Computed values

## fluorite-type strontium chloride [Fm-3m], structure from r2SCAN with the rVV10 vdW correction
r2SCAN+rVV10 with independent particles and G0W0's gap, at long wavelengths results
refractive index: 1.62
birefringence: 0.000
experiment: refractive index 1.65 (at 589 nm)

## trigonal cobalt dibromide [P-3m1], r2SCAN+D3 geometry
DFT-HSE06 results
remark: on the structure from r²SCAN+D3, of the electrons alone, at long wavelengths
refractive index: 2.02
birefringence: 0.214